- tetragonal Ag$_2$LaInSi (space group I4mm, tetragonal): r²SCAN mass density 7.468 g/cc, mean nearest-neighbour (NN) spacing 2.751 Å, lattice constant a 4.417 Å, lattice constant c 11.34 Å, avg. NN distance at the Ag site (8 neighbors) 2.907 Å